When La2TiGaO6 in P4/mmm (at 5 GPa) is calculated with r2SCAN+D3(BJ)-ATM, the net magnetic moment μ is 0.08 Bohr magnetons per atom.

We ran PBE+D3(BJ) on monoclinic SnTaS4 in No. 10 and found that its crystal density is 5.555 g/cm^3, its avg. NN distance r_NN is 2.487 Å, its a is 5.638 Å, its b lattice parameter is 3.510 Å, its unit-cell parameter c is 6.465 Å and its conventional unit cell angle β is 90.98 deg.

We ran WC on hexagonal Ru3Mn3AsP2 in No. 174 and found that its net magnetic moment μ is 1.28 Bohr magnetons per atom.

We ran DFT (PBEsol) on a sheet of Nb2GeO2 and found that its mean density of states in a window of roughly ±0.2 eV centred on E_F is 0.730 states/eV per atom.

We ran r2SCAN meta-GGA on rhombohedral Ag6YLu in No. 166 (remark: doubtful: it includes the strain energy of another functional's geometry) and found that its formation energy is -0.20 eV per atom.

We ran DFT (PBEsol) on Ge2Sb2Te5 in P-1 (P-1 order with 61% unlike pairs) and found that its ΔE relative to the Cm configuration is 0.180 meV/atom.

We ran GFN1-xTB (tight binding) on Ag3CuCl2Br2 in R-3m and found that its volume per atom is 21.8 Å3/atom.

When HfW3Ge2Si6 in Cm is calculated with PET-MAD-S 1.6 (machine-learned potential), the volume per atom is 14.3 Å3/atom.